Sr5Ti4O13 member of the Ruddlesden-Popper homologous series, (001) film clamped to the lattice of SrVO3, space group Ccce by HSE06 on r2SCAN+rVV10 geometries (remark: not checked against measurements) → theoretical bandgap 3.55 eV
the aqueous cleavage of the Al-O bond of Al(OH)2(H2O)-OSi(OH)3 (a cluster model of a silicate of Al) by two HF, 3 further explicit waters, etchant at 1 mol/L, its parts already together, a path on which the metal first binds the new group by PBE0-D3(BJ)/SMD//B3LYP-D4 (remark: this method missed its lab check; the change with temperature is unreliable; the metal has fewer neighbors than in many solids, so may react far more easily than its film; the metal may hold too few waters; ωB97M-V's barriers on metals are below measured ones; forms with a further bridge, which can be much lower, were left out) → per-bond log10 TST rate (rate in s⁻¹) for 1 M preassociated etchant at T = 80 °C 6.9
gas-phase dissociation HCOOMe⁺ → CH2OCHO⁺ + H, parent molecule: methyl formate by ωB97M-V//ωB97X-D3(BJ) (remark: not checked against measurements) → 0 K dissociation energy 1.31 eV
bare Ru(0001), reaction W(CO)5* → W(CO)4* + CO* (further dissociation; following W(CO)6 → W(CO)5* + CO*; the grafted W is bonded to four Ru of the surface), 1.01 nm² cell by RPBE//r2SCAN+rVV10 (remark: not checked against measurements; the initial surface has a lower form) → reaction energy (negative = exothermic) -0.27 eV
amorphous phase of InGaZnO4 (270 K/ps quench), Ga atom (bonded to 5 O; 3.84 Å from the defect) at an O vacancy holding two H (charge 0; as two H on metals; the missing O was bonded to 2 Ga and 1 Zn; nearest metals Zn at 1.8 Å, Ga at 2.0 Å, Ga at 2.2 Å, In at 3.6 Å and Zn at 3.7 Å) by r2SCAN (remark: such values missed their lab check; a learned potential made the glass; includes a lasting rearrangement of the glass) → ⁷¹Ga QCC (C_Q) -26.3 MHz, asymmetry parameter η of the electric field gradient tensor 0.79
h-BN-like ZnO with 8.33% Be substitution on the cation sublattice, layers constrained to be planar, stress-free, one quasi-random Zn44Be4O48 cell by LDA (remark: not checked against measurements) → energy relative to the wurtzite phase 155.4 meV per formula unit
clean m-HfO2(-111), etch step *HfCl + HCl(g) → *HfCl-Cl + H (on 1 O) (HCl splitting its H-Cl bond; once the site has reacted with 1 HCl), 1.31 nm² cell by r2SCAN+rVV10 (remark: not checked against measurements; a higher saddle may lie on the way; a lower path may exist; the saddle covers only a later part of the step) → activation barrier from the start of the path 0.43 eV, transition-state energy relative to the separated reactants -0.76 eV
CHF3 adsorbed on the amorphous Al2O3 surface carrying 7.2 OH per square nanometre, coverage 0.90 per nm², intact by r2SCAN+rVV10 (remark: one small patch, and a learned potential made the glass; the surface is metastable, as it has a lower form) → length of the shortest adsorbate-to-surface F-Al bond 2.25 Å, maximum adsorption-induced C–F bond length change 0.047 Å, maximum adsorption-induced C–H bond length change -0.002 Å
substitutional Al on the Ti site 1.3 Å below the Si-terminated C49-TiSi2(021) surface, axes a < c < b, Al relaxes off the site by RPBE on rescaled rev-vdW-DF2 geometries (remark: the same calculation in rev-vdW-DF2 missed its lab check on pure metals; the real surface would probably be partly covered by its own adatoms) → reaction energy ΔE for host + Al(s) → Al-substituted host + Ti(s) 2.16 eV
InP(110) surface carrying 10.9 adsorbed hydrogen atoms per nm², with no adsorbates beforehand, 1.47 nm² cell by r2SCAN+rVV10 (remark: a rebuilt layer, which a real surface needn't reach) → mean net atomic charge (Bader) before modification, surface In that gains 1 added H neighbors 0.87 e, mean QTAIM (Bader) atomic charge of surface In in the modified surface, 1 added H attached 1.01 e, starting mean length of the surviving In–P back bonds at surface In to which 1 added H will be bonded 2.512 Å, avg. In-P back bond length, modified surface, intact bonds, surface In with 1 added H 2.572 Å
amorphous multicomponent oxide with In, Ga and Zn cations in a mole ratio of 1:4:1, O vacancy holding one H (charge 0; as H on metal; the missing O was bonded to 2 Ga and 1 Zn; nearest metals Ga at 1.8 Å, Ga at 2.0 Å, Zn at 2.1 Å, Ga at 2.9 Å and Ga at 3.6 Å) by r2SCAN (remark: not checked against measurements; a learned potential made the glass; it may ionize in a larger cell; this form is never the stable one in HSE06) → standard deviation of the full EPR spectrum due to In, Ga and H hyperfine splittings 153.6 mT, RMS field spread σ_B of the whole In, Ga and H EPR hyperfine pattern about its center of gravity (largest single-nucleus contribution excluded) 20.5 mT, participation ratio P of the spin distribution (~170-atom cell, whole cell = 1) 0.024
gas-phase dissociation TeEtCl⁺ → TeEt + Cl⁺ by ωB97M-V//ωB97X-D3(BJ) (remark: not checked against measurements) → 0 K dissociation energy 7.43 eV